rev-vdW-DF2 run on a bilayer of MoSSe (S-Mo-Se from the bottom) on MoSSe (Se-Mo-S from the bottom) sliding from AbA BcB to AbA CaC stacking, at -4% biaxial strain, sites lettered from the bottom, anions in capitals (remark: not checked against measurements; sensitive to the choice of valence shells) finished: shear domain-wall energy per unit length in the FK model = 1.053 eV/nm, tensile-type domain boundary energy (Frenkel-Kontorova) = 1.671 eV/nm, tensile DW width (FK model) = 6.85 nm
optB86b-vdW run on bilayer of α-In2Se3-type Al2Te3, upper layer fourfold side up and lower layer fourfold side down, sliding from AbBcA BaCcB to AbBcA CbAaC stacking, sites lettered from the bottom, anions in capitals (remark: not checked against measurements; sensitive to the choice of valence shells) finished: shear domain-wall energy per unit length in the FK model = 0.746 eV/nm, tensile-type domain boundary energy (Frenkel-Kontorova) = 1.302 eV/nm, tensile DW width (FK model) = 6.70 nm